Calculated properties

AlN(0001) (3 NH2 + 1 NH3 on every four surface Al atoms) with the surface product of N-H* + MoO2Cl2 → N-MoO2Cl* + HCl, reaction MoO2Cl* + H2 → MoHO2* + HCl, 1.00 nm² cell, gas at 10 Pa / transition-state theory on rev-vdW-DF2//r²SCAN+rVV10 (remark: not checked against measurements; the polar slab has an unscreened field; the precursor's own reaction is doubtful; the reference surface relaxed to a lower form) / activation energy for reaction out of the adsorbed state from the Arrhenius equation at 250 °C: 1.51 eV / log10 of the first-order rate constant for reaction of the adsorbed species, in s⁻¹, at 250 °C: -5.2 / log10 of the reaction probability at 250 °C: -17.8